Calculated properties

r²SCAN+U gives BiNiO3 (P212121) a crystal density of 8.50 g/cm³.
HSE06 with spin-orbit coupling where it matters, at 300 K gives ordered MgSe0.5S0.5 (#166) a HSE06 electron DOS mass of 1.66 mₑ.
r2SCAN predicts that ScTi4C5 (#87) (spin-orbit: if heavy) has an ω_log of 48.6 meV and a λ × mean-squared phonon energy from r2SCAN (SOC correction included, if any) of 864 meV².
Boltzmann equation in PET-MAD, on a structure that the potential relaxed and DFT didn't predicts that NaGa2SnP3 (#186) (temperature: 300) has a relative weight of the Wigner coherence term in κ_lat at room temperature (BTE with an ML interatomic potential) of 1.03 %, a four-phonon scattering rate normalized to the total rate for heat-carrying phonons at room temperature (BTE with MLP force constants) of 13.1 %, a MLIP-BTE mean free path Λ_50 at 50% thermal conductivity accumulation at room temperature of 34.4 nm, a phonon thermal conductivity along a at room temperature from the BTE with MLIP force constants of 10.07 W/m·K, a κ_L along b at room temperature (BTE, MLIP) of 10.07 W/m·K and a κ_L along c at room temperature (MLIP-BTE) of 1.49 W/m·K.
r²SCAN+U gives ZnMoO2 (P42/mmc) a highest magnetic moment on any atom of 2.04 Bohr magnetons, a saturation magnetisation μ_0M_s of 0.00 T and an energy of the lowest non-ferromagnetic order relative to the ferromagnetic state of -433 meV per magnetic atom.
PBEsol gives a (1 0 1) slab of Ag3TeSe2 (#44) (remark: perhaps lowered by a distortion) a surface formation energy of 0.2 J m⁻².
r²SCAN+rVV10 gives ordered KCd0.5Zn0.5P (#51) a K_0 of 39 GPa.
G0W0 from r²SCAN, before the exciton predicts that AgNbO3 (silver metaniobate) (#161) has a one-shot GW bandgap before subtracting the exciton binding energy of 3.64 eV.
HSE06 gives zincblende magnesium selenide (temperature: 300) a lattice thermal conductivity along the most conductive direction at room temperature from the Boltzmann transport equation with HSE06 of 25.59 W/m·K, an average lattice thermal conductivity without isotope scattering at room temperature from the Boltzmann transport equation using HSE06 of 28.17 W/m·K, a relative weight of the four-phonon channel in the scattering of phonons that carry heat, from HSE06-based Boltzmann transport at room temperature of 15.4 %, a κ-weighted median phonon MFP (HSE06, BTE, 300 K) of 87.0 nm, a lattice contribution to the a-axis thermal conductivity at room temperature (HSE06 + BTE) of 25.59 W/m·K and a phononic thermal conductivity κ_ph parallel to the crystallographic b axis at room temperature from the BTE at the HSE06 level of 25.59 W/m·K.
r2SCAN gives Hf2N (dihafnium nitride) (#227) a magnetic moment of 0.0 μ_B/atom.
r2SCAN predicts that BiSb3 (R-3m) has an enthalpy of formation of 0.0 eV atom⁻¹.
HSE06 predicts that Be2BPN4 (Pmn21) has a calculated direct band gap of 6.67 eV, a crystal density of 3.36 g/cm³ and an energy above the convex hull of competing phases of 54 meV atom⁻¹.